First-principles data

| formula | symmetry | method | remark | mixing energy relative to Zr2S and Zr2Se in the P63/mmc structure [meV atom⁻¹] |
|---|---|---|---|---|
| Zr4SeS | C2/m | MS1 | doubtful: it includes the strain energy of another functional's geometry | 9.879 |